{"formula": "BaPdZn2", "sg": "R3m", "case": "Hg substituting for Zn (site 2 of 2), 1 in 16", "xc": "DFT (r2SCAN)", "cell parameter a [angstrom]": 4.473, "c-axis lattice parameter [angstrom]": 16.98, "⟨d⟩ from the doped site to its 6 NNs [angstrom]": 2.809, "per-atom volume change ΔV/V0 [%]": 0.915}
{"formula": "digallium pentatelluride", "sg": "I4/m", "case": "In incorporated on the Ga sublattice (In(Ga)), 1 of 8 replaced", "xc": "DFT (r2SCAN)", "cell parameter a [angstrom]": 8.168, "c-axis lattice parameter [angstrom]": 6.984, "⟨d⟩ from the doped site to its 4 NNs [angstrom]": 2.808, "per-atom volume change ΔV/V0 [%]": 1.350}
{"formula": "Ca₄Mg", "sg": "I4/m", "xc": "DFT (r2SCAN)", "cell parameter a [angstrom]": 9.757, "c-axis lattice parameter [angstrom]": 4.061}
{"formula": "AuCu₅", "sg": "Cmmm", "xc": "DFT (r2SCAN)", "cell parameter a [angstrom]": 3.687, "b lattice parameter [angstrom]": 11.03, "c-axis lattice parameter [angstrom]": 3.692, "density ρ [g/cm3]": 11.38, "average distance from each atom to its closest neighbor [angstrom]": 2.546, "closest atom–atom distance [angstrom]": 2.514}
{"formula": "chalcopyrite copper aluminum sulfide", "sg": "I4̄2d", "case": "vanadium incorporated on the Al sublattice, 1 of 8 replaced", "xc": "DFT (r2SCAN)", "cell parameter a [angstrom]": 5.296, "c-axis lattice parameter [angstrom]": 10.52, "⟨d⟩ from the doped site to its 4 NNs [angstrom]": 2.313, "per-atom volume change ΔV/V0 [%]": 0.378}
{"formula": "HgZn₂Se₃", "sg": "Cc", "case": "Bi incorporated on the Hg sublattice (Bi(Hg)), 1 of 6 replaced", "xc": "DFT (r2SCAN)", "cell parameter a [angstrom]": 7.189, "b lattice parameter [angstrom]": 12.52, "c-axis lattice parameter [angstrom]": 7.094, "⟨d⟩ from the doped site to its 4 NNs [angstrom]": 2.880, "per-atom volume change ΔV/V0 [%]": 1.612}
{"formula": "HfTi3N4", "sg": "C2/m", "case": "Zr substituting for Ti (site 2 of 3), 1 in 18", "xc": "DFT (r2SCAN)", "cell parameter a [angstrom]": 10.16, "b lattice parameter [angstrom]": 3.071, "c-axis lattice parameter [angstrom]": 10.62, "⟨d⟩ from the doped site to its 6 NNs [angstrom]": 2.213, "per-atom volume change ΔV/V0 [%]": 1.163}
{"formula": "CaMnSb₂", "sg": "P4/nmm", "xc": "DFT-PBEsol", "remark": "not the ground state", "cell parameter a [angstrom]": 4.291, "c-axis lattice parameter [angstrom]": 10.23, "density ρ [g/cm3]": 5.971, "average distance from each atom to its closest neighbor [angstrom]": 2.884, "closest atom–atom distance [angstrom]": 2.633, "measured": "CaMnSb2 (SrZnSb2 type, Pnma): density = 5.43 g/cm³ (single crystal, X-ray density, X-ray diffraction)"}